Computed values

clean Ge(001)-2x1, reaction BH3(g) → BH2* + H* (dissociative adsorption; BH2 goes to the Ge atom and H to the Sn atom) at neighbouring atoms of two dimers in one row (bare Ge and bare Sn), 2.56 nm² cell by transition-state theory on RPBE//r2SCAN+rVV10 (remark: r2SCAN+rVV10 missed its lab check on barriers) -> log10 r (r in s⁻¹ per free site), from the gas phase at 1 Torr and 300 °C 2.0, log10 r (r in s⁻¹ per free site), from the gas phase at 1 Torr and 400 °C 2.1, log10 r (r in s⁻¹ per free site), from the gas phase at 1 Torr and 500 °C 2.2, log10 k_ads→TS (k in s⁻¹) at 300 °C 5.8, log10 k_ads→TS (k in s⁻¹) at 400 °C 6.9, log10 k_ads→TS (k in s⁻¹) at 500 °C 7.7
MgZnO2 (Pmc21) with Hf replacing 6.25% of the Mg atoms, i.e. 1.3×10²¹ Hf atoms per cm³, ordered alloy, periodic array of neutral dopants, at the undoped r2SCAN lattice, site symmetry m by DFT (r2SCAN) (remark: not checked against measurements) -> mean radius R_1 of the first coordination shell of Hf 1.962 Å, shortest Hf nearest-neighbor distance 1.960 Å, max. Hf NN distance 1.966 Å, Hf off-center displacement 0.08 Å, mean nearest-neighbour distance at the substitution site in the pristine host 1.964 Å
amorphous form of In2O3, O atom (bonded to 4 In at 2.07 to 2.30 Å) (the higher in coupling of 2 such), defect-free, quenched sample 5 by DFT (r2SCAN) (remark: such values missed their lab check; a learned potential made the glass) -> ¹⁷O C_Q 2.52 MHz, η_Q 0.22
wurtzite AlN (P63mc), C on N's site next to Hf on Al's site, charge +1, spin 1/2, about C3v symmetry by PBEsol on HSE06 geometries -> spin population summed over all Al atoms 0.04 electrons, spin population summed over all C atoms 0.56 electrons, spin population summed over all Hf atoms 0.12 electrons, spin population summed over all N atoms 0.28 electrons
hydroxylated α-cristobalite SiO2(101) (single silanols, 4.9 OH/nm²), band of the Si-O stretch of OH bonded to Si (the lower in wavenumber of 2 such; 2 modes per cell) at the reacting site after the step O-Ru(C5H5)(CO)2* + H2O → O-Ru(OH)(CO)2* + CpH (earlier: RuCpEt(CO)2 binds at O-H and loses Et as C2H6), 1.6 nm² cell by r2SCAN+rVV10 (remark: not checked against measurements; the product may have lower forms) -> IR intensity per cell with the field normal to the surface 130 km/mol
monoclinic-phase (001) HfO2 on top of a-SiO2, Si atom (bonded to 3 O at 1.62 to 1.65 Å and 1 Si at 2.32 Å; 1.3 Å from the defect's centre; 5.2 Å into the amorphous SiO2 from the interface) at an O vacancy (charge 0; 6.2 Å into the amorphous SiO2 from the interface) in a stack by PBEsol ΔSCF on HSE06 geometries (remark: atoms' shifts narrowly missed their lab check; one small model of the interface; the frozen core made Si's shifts 12% too large in test molecules) -> Si 2p binding energy shift with respect to the same atom without the defect -0.63 eV, initial-state contribution to the Si 2p core-level shift relative to the same atom without the defect -0.26 eV, final-state contribution to the Si 2p core-level shift relative to the same atom without the defect -0.37 eV
gaseous Ni(CH3N(CH3)NH)Cl by ωB97M-V//ωB97X-D3(BJ) (remark: a ground state's spin is unsure) -> spin multiplicity of the ground state 3
polar orthorhombic hafnium(IV) oxide (Pca2_1, #29), complex formed by a F substitutional on O and a C substitutional on O (F_O–C_O), charge 0, spin 1/2, on the O site with 3 Hf at a mean 2.10 Å and the O site with 4 Hf at a mean 2.18 Å, about C1 symmetry, nucleus: O with 4 Hf at 2.12 to 2.25 Å, 2.56 Å from the atom with the most spin by DD-PBE0 on HSE06 geometries (remark: this charge is never the stable one; the electron may be partly the host's own) -> isotropic hyperfine parameter a for ¹⁷O -28.7 MHz, ¹⁷O anisotropic HFCC A_aniso (A∥ = A_iso + 2A_aniso) -9.24 MHz, ¹⁷O C_Q -1.12 MHz, Voronoi spin population of the atom 0.059 electrons
(01-12)-oriented tungsten monocarbide surface (P-6m2, #187), WC-type structure, 16.1 Å slab, with a stepped cut in a cell of 5.79 × 5.82 Å by DFT (r2SCAN) (remark: r2SCAN probably overstates the clean faces' magnetism) -> vacuum work function (the lower of its 2 distinct values) 4.34 eV, vacuum work function (the higher of its 2 distinct values) 4.95 eV
initially bare α-Al2O3(1-102), after replacing 6.6 O per nm² by S, reaction O(surface) + 1/2 S2(g) → S(surface) + 1/2 O2(g), 1.22 nm² cell by rev-vdW-DF2//r2SCAN+rVV10 (remark: not checked against measurements; a rebuilt layer, which a real surface needn't reach) -> mean energy change of the reaction on going from zero to this coverage 2.33 eV
the reaction AlH(CH3)2* → Al(CH3)2* + H* on Al/Co-terminated CoAl(110) precovered with 3.3 CH2CHCH2 per nm², 0.91 nm² cell by rev-vdW-DF2 (remark: this method missed its lab check on clean surfaces' barriers) -> transition-state energy relative to the adsorbed reactant 0.18 eV, reverse barrier referenced to the products adsorbed separately 0.43 eV, transition-state energy referenced to the vapor-phase reactant -2.21 eV, ΔE_a,app (covered − clean), with gas-phase reference states 0.32 eV
InAl3As4 (P-43m, #215), Hf substitutional on Al (Hf_Al), an ordered alloy by DD-RSH-CAM -> d_min(Hf–As), q = +1 2.61 Å, off-centre displacement of the Hf atom at charge +1 0.02 Å, d_min(Hf–As), q = 0 2.61 Å, off-centre displacement of the Hf atom at charge 0 0.02 Å
F/Si(100)-(2×1) with F-Si-Si-F dimers, etch step (*Si)2(*SiF)Si• + SF4(g) → (*Si)2(*SiF)SiF + SF3(g) (the dangling bond taking F from SF4), 1.18 nm² cell by r2SCAN+rVV10 (remark: this method missed its lab check on barriers; a structure isn't fully relaxed; semilocal DFT tends to lower or remove radicals' barriers) -> overall activation energy (maximum energy rise from any state to any later state, desorption included) 0.44 eV
SiCl3* → SiCl2* + Cl* on O-precovered, Si-terminated NiSi2(111) (7.8 O/nm²), 1.15 nm² cell by harmonic transition-state theory on rev-vdW-DF2 (remark: this method missed its lab check on clean surfaces' barriers; the surface itself rearranges; the layer rearranges into a lower form than its reference; the layer has a lower arrangement that the search missed; counts from the reactant's rearranged layer; the search may have missed a lower arrangement of the layer; may include a further rebuilding of the surface; may be too fast, as any rise to the separated fragments isn't counted) -> log₁₀ of the forward rate constant k_f (s⁻¹) at 200 °C 9.9, log₁₀ of the forward rate constant k_f (s⁻¹) at 300 °C 10.3, log₁₀ of the forward rate constant k_f (s⁻¹) at 400 °C 10.7
hydroxylated monoclinic ZrO2(-111) surface (4.5 bridging OH/nm²), As atom (bonded to 3 H, and to Zr of the surface) of intact adsorbed AsH3, coverage 0.75 per nm² by HSE06 ΔSCF on r2SCAN+rVV10 geometries (remark: its lab check passed, but had no case like this; its calibration, in a metal, may not carry over) -> As 3d5/2 binding energy (referenced to the vacuum level of the adsorbate-free surface, calibrated to one measured line) 48.05 eV
amorphous indium gallium zinc oxide with an atomic ratio of In:Ga:Zn = 3:2:1, Ga atom (bonded to 5 O; to 4 O without the defect; 3.20 Å from the defect) at an O vacancy (charge +2; the missing O was bonded to 2 In, 1 Ga and 1 Zn; nearest metals In at 2.5 Å, Zn at 2.5 Å, In at 2.6 Å, Ga at 3.1 Å and Ga at 3.1 Å) by DFT (r2SCAN) (remark: not checked against measurements; a learned potential made the glass; without the cell's charged background, about 0.2 eV higher per unit of positive charge; with the core hole its sign may differ) -> initial-state Ga 1s core-level shift (CLS) from the mean Ga binding energy in the defect-free film 0.04 eV, ΔE_B(Ga 1s, initial state) with respect to the same site in the defect-free cell 0.27 eV